First-principles data

## ScHfSnN (P63mc)
mBEEF results
electronic DOS in a window of about ±0.2 eV centered on the Fermi energy: 0.378 states/eV per atom

## InGa2NAs2 (Imm2), +1.12% shear strain between [100] and [001]
GGA-PBEsol results
calculated energy gap: 0.0 eV

## VIr (#221)
TM results
net spin moment: 0.8 μB/atom

## HfZr2S3Se3 (P3m1)
LDA results
calculated energy gap: 0.5 eV